DFT results

| crystal | symmetry | functional | result |
|---|---|---|---|
| tetragonal NaIr2Ga2 | P4/mbm, No. 127 | r2SCAN | density of states at the Fermi energy 0.22 per eV per atom |
| monoclinic Cs2Y2US6 | C2/m, No. 12 | r2SCAN+rVV10 | calculated energy band gap 0.96 eV |
| Hg(HF2)2 | Fddd | r2SCAN shifted to the HSE06 gap | refractive index along the a axis at 589 nm 1.59; index of refraction for b-polarized light (589 nm) 1.58; refractive index at 589 nm for light polarized along c 1.53 |
| monoclinic K2MgFeCl6 | C2/m, No. 12 | r2SCAN+U | conduction-band effective mass 6.80 m0 |
| orthorhombic Cu2SiSe2S | Cmc21, No. 36 | r2SCAN | effective hole mass parallel to a 0.53 m0; effective hole mass parallel to b 0.91 m0; hole effective mass along the c axis 1.2 m0 |
| monoclinic Mg2TaVO6 | P21/m, No. 11 | r2SCAN+U | E_hull 91 meV/atom; density ρ 6.04 g/cm^3; spin-orbit-corrected formation energy per atom -2.932 eV/atom |
| cubic Sr2ZrNbO6 | Fm-3m, No. 225 | r2SCAN | ħω_p (intraband, unscreened) 3.52 eV; lowest plasmon energy 1.69 eV; width of the transparent region above the plasmon frequency 3.17 eV; opaque-surface solar absorptance α_sol 57 %; visible light transmittance of a 10 nm film 95 %; average interband ε₂ between 800 and 2500 nm 0.09 |
| triclinic Ba2Cu3F12 | P-1, No. 2 | r2SCAN | largest spin magnetic moment in an atom-centered sphere 1.08 Bohr magnetons |
| tetragonal SrMgAu2Si | I-4m2, No. 119 | r2SCAN | ħω_p (intraband, unscreened) 4.70 eV; minimum Drude plasma frequency over polarization directions 4.39 eV; lowest plasmon energy 10.21 eV; Q_LSP (−ε′/ε″) at 633 nm 0.22; opaque-surface solar absorptance α_sol 40 %; visible light transmittance of a 10 nm film 24 % |
| Cs3IrH6 | Fm-3m | r2SCAN | conduction-band effective mass 0.60 m0 |
| orthorhombic ordered BaTe0.5Se1.5 | Immm, No. 71 | r2SCAN+rVV10 | barium 5p occupation number per atom 6.0; occupied Ba 5p band centre relative to EF -13.53 eV; tellurium 5s occupation number per atom 1.9; occupied Te 5s band centre relative to EF -11.35 eV; tellurium 5p occupation number per atom 3.8; selenium 4p occupation number per atom 5.1 |
| tetragonal Sc3Rh2Sn | P4/mmm, No. 123 | r2SCAN | imaginary part of the dielectric constant due to interband transitions at 3 eV 12; imaginary part of the dielectric constant due to interband transitions at 5 eV 10 |
| rhombohedral La2Au2Zn15 | R-3m, No. 166 | r2SCAN | density of states at the Fermi energy 0.34 per eV per atom |
| trigonal SmGdO2S | P3m1, No. 156 | r2SCAN | electron mass m* in the basal (ab) plane 0.78 m0; electron effective mass along [001] 1.0 m0 |
| monoclinic CuRuTeO6 | C2/c, No. 15 | r2SCAN | formation energy per atom -0.94 eV/atom |
| Y3Ga2Al7 | Cmmm | r2SCAN | ρλ along the worst axis 33.0 ×10⁻¹⁶ Ω m² |